Calculated properties

| crystal | system | method | remark | barrier for the same area of wall without the defect [eV] |
|---|---|---|---|---|
| La in place of Hf at the 180° domain wall on (010) in polar orthorhombic (Pca21) Hf0.5Zr0.5O2 | with the tetragonal pattern kept and the polar layers in register, cations ordered in planes that alternate along c, at -1% biaxial strain across the polar axis, charge -1, defect at (0, 0, 0) of the non-polar parent's cell, one defect per 53 Å² of wall, wall moving with oxygen staying in its cation tetrahedron | LDA on r2SCAN+rVV10 geometries | not checked against measurements; may be far too low, as this method favours a form midway through the step | 0.025 |
| wurtzite GaN with Zn replacing Ga at the 180° domain wall on (21$\bar{3}$0) | an IDB* broken by a kink at every 2.5 cells, which steps forward by shifting these kinks along, carrying one defect of charge -1 on every 87 Å² of wall | LDA on r2SCAN+rVV10 geometries | not checked against measurements | 1.146 |
| Pb_Ba at the 180° (100) domain wall in tetragonal BaTiO$_{3}$ | under SrTiO$_{3}$ epitaxial constraint on a and b, charge state 0, defect at (0, 0, 0) in paraelectric-cell coordinates, wall area per defect 65 Å², wall advancing as a flat plane | r2SCAN+rVV10 | not checked against measurements | 0.321 |
| W-for-Hf substitution at the (100)-plane 180° ferroelectric domain wall in o-phase (Pca2_1) HfO$_{2}$ | tetragonal pattern reversed, polar layers in register, charge +2, defect at (0, 0, 0) in the non-polar parent cell, one defect per 51 Å² of wall, wall moving with O crossing the cation plane | LDA on r2SCAN+rVV10 geometries | not checked against measurements | 0.124 |